Calculations on the Ge–H bond-breaking reaction of Ge(SiH$_3$)$_2$(OH)–H, a cluster model for SiGe, with OH⁻(aq) (1 M etchant, 3 more waters treated explicitly, associative channel) with ωB97M-V/SMD//B3LYP-D4 (remark: this method missed its lab check; no saddle was found, so a constrained structure stands in for it) yield a Gibbs energy of the second transition state relative to the separated reactants (Ge-H breaks, 25 °C) of 97.1 kJ/mol.
Calculations on the Ga-P hydrolysis step in acidic wet etching of GaP (modeled by the Ga(OH)$_2$(H$_2$O)-PH$_2$ cluster) with aqueous H$_3$O⁺ (1 further explicit water, etchant at 1 mol/L, hydrolysis) with LC-ωPBE-D3(BJ)/SMD//B3LYP-D4 (remark: this method missed its lab check; in ωB97M-V/SMD it lies below a neighboring minimum, so is no barrier from that side; includes the metal's uptake of water; the metal may hold too few waters; with so few waters the separated reactants lie too high, so the etchant seems too reactive) yield a Gibbs energy of the second transition state relative to the separated reactants (Ga-P breaks, 25 °C) of -6.0 kJ/mol.